With r2SCAN meta-GGA, we obtain for V2Ta3Si4 (P21/c) a V-site bond length averaged over the 7 nearest neighbours of 2.523 Å.

Calculations on monoclinic TaVCo2 (P21/m) with r2SCAN meta-GGA yield a V-site bond length averaged over the 7 nearest neighbours of 2.440 Å.